When IrNaB in No. 194 is calculated with r²SCAN, the K_0 is 93 GPa.
We ran r²SCAN on elpasolite YNaCs2Br6 in No. 225 and found that its formation energy is -2.11 eV atom⁻¹.
When WUB4 in No. 55 is calculated with r²SCAN, the volume is 10.6 Å^3/atom.
When FeLaSrO4 in No. 107 is calculated with r²SCAN+U, the volume is 13.6 Å^3/atom.
We ran PBEsol+DMFT at 600 K on Ti3Cr3O8 in No. 166 (double counting: following, kelvin: 600) and found that its proportion of states on the magnetic ions at the poorer edge of the DMFT band gap, defined as 0 if the gap is absent or set by a broad band is 0.0 % and its average long-lived magnetic moment of the Cr atoms from DMFT is 4.1 Bohr magnetons.
We ran r²SCAN on Zr4Cr3S8 in No. 164 and found that its maximum local magnetic moment is 3.42 Bohr magnetons, its spontaneous magnetization is 0.50 T, its abs(P(E_F)) is 2 % and its magnetic energy difference ΔE = E_other − E_FM (lowest-energy other order) is 36 meV per magnetic atom.
When WVCsCl7 in No. 131 is calculated with r²SCAN+rVV10, the theoretical density is 4.12 g/cm^3, the signed distance to the hull of all other phases (positive above) is 68 meV per atom, the E_coh per atom is 3.89 eV atom⁻¹ and the electronic density of states at the Fermi level N(E_F) is 0.49 per eV per atom.
When PaMgF6 in No. 87 is calculated with r²SCAN, the formation energy is -3.99 eV atom⁻¹.
When VCoSiO5 in No. 9 is calculated with r²SCAN+U, the maximum local magnetic moment is 2.58 Bohr magnetons, the spontaneous magnetization is 0.00 T and the magnetic energy difference ΔE = E_other − E_FM (lowest-energy other order) is -3.6 meV per magnetic atom.
We ran r²SCAN+rVV10 on VCrS3 in No. 148 and found that its magnetic moment per atom is 0.00 μB/atom.
When Na2GeTeO6 in No. 163 is calculated with r²SCAN, the computed E_g^dir is 3.82 eV.
We ran PBE on LaPtAs in I4/mmm and found that its theoretical density is 10.03 g/cm^3, its signed distance to the hull of all other phases (positive above) is 357 meV per atom, its E_coh per atom is 5.20 eV atom⁻¹ and its electronic density of states at the Fermi level N(E_F) is 0.91 per eV per atom.
We ran HSE06 on M'-type lutetium orthotantalate and found that its computed electronic band gap is 5.78 eV.
When CuYBa2O4 in No. 123 is calculated with HSE06, the computed electronic band gap is 3.30 eV.
When Ba4LiAsSe3 in No. 156 is calculated with r²SCAN, the volume is 33.6 Å^3/atom.
When LaThAl2 in Amm2 is calculated with r²SCAN, the theoretical density is 6.23 g/cm^3, the signed distance to the hull of all other phases (positive above) is 51 meV per atom, the E_coh per atom is 4.64 eV atom⁻¹ and the electronic density of states at the Fermi level N(E_F) is 0.57 per eV per atom.